{"compound": "aluminum–yttrium co-doped tetragonal ZrO2 (P42/nmc), on 3.12% and 3.12% of cation sites respectively, with 1.56% of O sites vacant as compensation", "system": "unstressed, disorder represented by a single Zr30AlYO63 quasirandom cell", "method": "LDA", "remark": "the same calculation in r2SCAN+rVV10 missed its lab check", "average low-frequency dielectric constant at constant strain": 36.6, "smallest principal component of the clamped static dielectric tensor": 22.1, "middle eigenvalue of the static dielectric tensor at fixed strain": 43.1, "greatest principal value of the static relative permittivity tensor at zero strain change": 44.6}
{"compound": "β-gallium oxide", "space_group": "C2/m", "system": "Te_O, most favourable atomic arrangement for each defect charge", "method": "r2SCAN", "remark": "not checked against measurements", "(+2/0) CTL above the VBM [eV]": 1.35, "pressure derivative of the (+2/0) level position above the valence-band maximum [meV/GPa]": 17, "pressure coefficient of the (+2/0) transition level relative to the conduction band, as depth below the CBM [meV/GPa]": 28}
{"compound": "Ta-O cleavage by aqueous HO2⁻ (O-O bond preserved) in a TaO(OH)2-OTaO(OH)2 cluster representing Ta2O5", "system": "pathway with the entering group first bound to the metal, at 1 M etchant with 3 more explicit waters", "method": "r2SCAN-D4/SMD//B3LYP-D4", "remark": "this method missed its lab check; in ωB97M-V/SMD it lies below a neighboring minimum, so is no barrier from that side; includes the metal's uptake of water; the metal may hold too few waters; forms with a further bridge, which can be much lower, were left out", "G_rel of the 1st TS (forming Ta–O bond, 25 °C, zero at separated reactants) [kJ mol⁻¹]": -85.3, "G(TS2) − G(separated reactants) for H transfer at 25 °C [kJ mol⁻¹]": -112.8}
{"compound": "amorphous phase of InGaZnO4 (270 K/ps quench)", "system": "Zn atom (bonded to 4 O; 3.01 Å from the defect) at an O vacancy holding one H (charge +1; as H on metal; the missing O was bonded to 1 In and 2 Zn; nearest metals Zn at 1.8 Å, In at 2.2 Å, Zn at 2.3 Å, In at 2.8 Å and Ga at 3.1 Å)", "method": "LAK on r2SCAN geometries", "remark": "such values missed their lab check; a learned potential made the glass; includes a lasting rearrangement of the glass", "⁶⁷Zn quadrupolar coupling constant C_Q [MHz]": 23.3}
{"compound": "rhombohedral yttrium oxyfluoride", "space_group": "R-3m", "system": "Ti_Y", "method": "r2SCAN with HSE06 band edges", "remark": "less sure for a partly filled d or f shell; the host's gap may be too narrow; this method missed its lab check", "(+1/0) CTL above the VBM [eV]": 4.26, "(+1/0) CTL below the CBM [eV]": 2.38, "(0/-1) CTL above the VBM [eV]": 5.05, "(0/-1) CTL below the CBM [eV]": 1.59}
{"compound": "TiN", "space_group": "Fm-3m", "system": "randomly placed Cl atoms on N sites, 5.8 per 100 lattice sites, or 12% of the N sites, atoms at rest, averaged over directions", "method": "PBEsol + Kubo-Greenwood", "remark": "not checked against measurements", "electrical resistivity in the T → 0 limit [μΩ·cm]": 55.0, "ρ_res/c (c = defect concentration) [μΩ cm per % of sites]": 9.5}
{"compound": "H3O⁺-assisted cleavage of the Si–N bond of Si(NH2)3-NHSiF3 (a Si3N4 model cluster) by HF in water", "system": "associative route in 1 M pre-associated etchant with 3 extra explicit solvent waters", "method": "ωB97M-V/C-PCM//B3LYP-D4", "remark": "this method missed its lab check; probably overstates the barrier, as another protonated group would leave first; ωB97M-V's Si-N barriers are far below those from measured etch rates", "Gibbs energy of activation at 25 °C taken as the largest increase from the reactants or any preceding minimum [kJ mol⁻¹]": 93.8, "log10 of the pseudo-first-order Eyring rate constant per bond in s⁻¹ at 25 °C and 1 mol/L preassociated etchant": -3.6}
{"compound": "GaN(10-10) with coadsorbed NH2 and H, one on each first-layer Ga and N atom, respectively", "system": "Hf atom (in Cl3Hf; bonded to 3 Cl, and to 2 N of the surface) of the adsorbed product of the step N-H* + HfCl4 → N-HfCl3* + HCl, surface coverage 1.01 nm⁻²", "method": "r2SCAN on r2SCAN+rVV10 geometries", "remark": "the product may have lower forms", "atoms-in-molecules (AIM) charge on Hf in the ground state [e]": 2.36, "Bader charge of Hf with the core hole (hole charge included) [e]": 2.37, "gain in QTAIM electron population of the adsorbate due to the core hole (exaggerates the charge transfer)": 0.47}
{"compound": "trigonal ditungsten carbide (W2C)", "space_group": "P-31m", "system": "copper diffusion via vacancies, W-site substitutional–vacancy pair, vacancy also on the W site", "method": "RPBE on r2SCAN geometries", "remark": "the same calculation in r2SCAN missed its lab check", "Q at fixed vacancy concentration [eV]": 2.66}
{"compound": "free-standing (101) slab of polar orthorhombic (Pca21) Hf0.5Zr0.5O2 with 8 cation layers", "system": "[001] polar axis, layer-by-layer Hf/Zr ordering, in-plane lattice vectors relaxed, as-cut reference areas, adsorbate-free, faces assigned by as-cut polarity", "method": "LDA on r2SCAN+rVV10 geometries", "remark": "not checked against measurements; the film left that phase as it relaxed, and what it became depends on the search", "slab energy in excess of the bulk crystal divided by the total area of both surfaces [J m⁻²]": 1.310, "relative energy with the bulk monoclinic (P21/c) phase set to zero [meV per cation]": 419.6, "ΔE_vac (P+ surface minus P− surface) [eV]": 0.16}
{"compound": "Si(001)/Al2O3 interface structure", "system": "interface 2, the lower (001) face of Si against Al2O3", "method": "TASK", "remark": "one small model of the interface; the same calculation in HSE06 missed its lab check", "hole barrier from Si into amorphous Al2O3 (VBM of Si minus VBM of amorphous Al2O3) [eV]": 3.11, "E_CBM(a-Al2O3) − E_CBM(Si) [eV]": 2.00}
{"compound": "AlB2-type CaGa2", "space_group": "P6/mmm", "system": "r2SCAN structure", "method": "PBEsol", "remark": "the lattice has imaginary phonons at 295 K in one or more functionals", "Fermi velocity averaged over the Fermi surface [×10⁵ m/s]": 6.39}
{"compound": "initially clean Ru(0001) after adsorption of 5.3 H atoms per nm²", "system": "surface area of 0.76 nm² per cell", "method": "RPBE//r2SCAN+rVV10", "remark": "r2SCAN+rVV10 missed its lab check on level shifts", "surface work function [eV]": 4.85, "change in work function from the unmodified surface [eV]": 0.05}
{"compound": "α-cristobalite SiO2(101) with 4.9 single silanols per nm²", "system": "C atom (in C8H19HfN2; bonded to 3 H and C; one of 4 alike) of the adsorbed product of the step O-Hf(NEt2)3* → O-Hf(NEt2)(NEtCHMe)* + HNEt2 (earlier: Hf(NEt2)4 binds at O-H and loses NEt2 as HNEt2), coverage 0.61 per nm²", "method": "PBEsol ΔSCF on r2SCAN+rVV10 geometries", "remark": "not checked against measurements; the product may have lower forms", "core-level C 1s binding-energy shift (relative to C bonded to 3 H and C in gaseous Hf(NEt2)4) [eV]": -0.09}
{"compound": "zinc-blende silicon carbide", "system": "Si vacancy, defects of charge +2 at 1×10²⁰ cm⁻³, 300 K, single-mode relaxation time approximation, no scattering by free electrons or holes", "method": "r2SCAN + T-matrix and Boltzmann transport", "remark": "this method missed its lab check on dopants that give free carriers; the defect's scattering is probably a little low; may not be converged in the phonon mesh; the change in the bonds probably reaches beyond the atoms calculated; rough, as its electronic state depends on the k-points; a lower structure may have been missed; this charge state may not be the stable one", "phonon frequency at 50% cumulative lattice thermal conductivity [THz]": 1.9, "phonon mean free path ℓ at which the normalised accumulated κ is 50% [nm]": 2500}
{"compound": "Si(100)-(2×1):H with one H on each dimer atom", "system": "etch step (*Ge)2(*SiH)SiF + HF(g) + H2O(g) → (*Ge)(*SiH)SiF2 + *GeH + H2O(g) (HF breaking the Si-Ge back bond, with H2O as the proton's relay; Ge in place of two of the site's Si neighbours), surface area of 1.18 nm² per cell", "method": "HSE06-D3(BJ)//r2SCAN+rVV10", "remark": "r2SCAN+rVV10 missed its lab check on barriers; a higher saddle may lie on the way; the saddle covers only a later part of the step", "energy barrier from the adsorbed state [eV]": 1.18, "energy of the TS referenced to the separated reactants [eV]": 0.41}
{"compound": "Cl on Te's site in free-standing monolayer GaTe", "method": "r2SCAN+rVV10", "remark": "a lower bound, as the guest's own compounds aren't counted; not checked against measurements", "neutral-state formation energy, Ga-rich, relative to Cl2 gas for Cl [eV]": -0.48, "neutral-state formation energy, Te-rich, relative to Cl2 gas for Cl [eV]": 0.23}
{"compound": "adsorbed cyclo[C(CH2CH3)(SiCl3)CHCHCHCH] on the Si-terminated IrSi(011) surface (axes b < a < c)", "method": "optB88-vdW//rev-vdW-DF2", "remark": "the same calculation in rev-vdW-DF2 missed its lab check", "binding energy to the surface (negative if bound) [eV]": -1.81, "formation energy ΔE_f with respect to gaseous CH4, SiH4, HCl and H2 [eV]": 2.70}
{"compound": "(100)-oriented MgO with a clean surface", "system": "ligand transfer O* + SF4 → O-SF3* + F*, which hands F to a top Mg atom (originally bonded to 5 O), surface area of 1.41 nm² per cell", "method": "r2SCAN+rVV10", "Bader atomic charge of the reacting magnesium atom in the transition-state structure [e]": 1.75, "Bader atomic charge of the reacting oxygen atom in the transition-state structure [e]": -1.44, "Bader atomic charge of the reacting sulfur atom in the transition-state structure [e]": 2.42, "Bader atomic charge of the reacting fluorine atom in the transition-state structure [e]": -0.86}
{"compound": "3C-gallium phosphide", "system": "W_Ga, using elemental reference phases for the atomic chemical potentials", "method": "r2SCAN with HSE06 band edges", "remark": "not checked against measurements", "formation energy (E_F = E_g/2) [eV]": 3.02, "preferred defect charge q with the electron chemical potential at mid-gap [e]": 0.00}
{"compound": "cleavage of the Si–O bond by aqueous OH⁻ in the Si(OH)2F-OSi(OH)3 cluster model of SiO2", "system": "no further explicit waters, etchant at 1 mol/L, associative path", "method": "B3LYP-D4/C-PCM", "remark": "this method missed its lab check; with so few waters the separated reactants lie too high, so the etchant seems too reactive", "increase in Gibbs energy at 25 °C across the pair of points setting the barrier in ωB97M-V [kJ mol⁻¹]": 30.5}
{"compound": "the aqueous cleavage of the Zr-N bond of ZrF3-NHZr(OH)3 (a cluster model of the oxidised surface of a nitride of Zr) by HF", "system": "3 further explicit waters, etchant at 1 mol/L, a path on which the metal first binds the new group", "method": "LC-ωPBE-D3(BJ)/SMD//B3LYP-D4", "remark": "this method missed its lab check; the change with temperature is unreliable; the metal has fewer neighbors than in many solids, so may react far more easily than its film; the metal may hold too few waters; ωB97M-V's barriers on metals are below measured ones; forms with a further bridge, which can be much lower, were left out", "log10 of the Eyring rate constant per bond (s⁻¹) at 80 °C and 1 M etchant": 3.3}
{"compound": "isolated Mo adatom at an Sn-alloyed close-packed step edge on Mo(110) (Sn in alternate edge sites)", "method": "transition-state theory on RPBE with r2SCAN+rVV10's prefactor", "remark": "the same calculation in r2SCAN+rVV10 missed its lab check on barriers; the adatom is metastable, as it's lower once it enters or rearranges the surface; the added element's arrangement is assumed; the prefactor is assumed, and may be tenfold off", "push-out rate per path for descending the step at 25 °C [s⁻¹]": 28, "push-out rate per path for descending the step at 100 °C [s⁻¹]": 4300, "push-out rate per path for descending the step at 250 °C [s⁻¹]": 1.3e+06, "push-out rate per path for descending the step at 400 °C [s⁻¹]": 3.2e+07}
{"compound": "cubic tantalum carbide (TaC)", "space_group": "Fm-3m", "system": "nickel interstitial migration", "method": "r2SCAN", "Q_B(Ni, TS) from Bader charge analysis [e]": -0.16, "Ni magnetic moment at the saddle point [μ_B]": 0.0, "V_rel (saddle point) [Å3]": 17.4, "shortest Ni-C interatomic distance at the saddle point [angstrom]": 1.82, "shortest Ni-Ta interatomic distance at the saddle point [angstrom]": 2.13}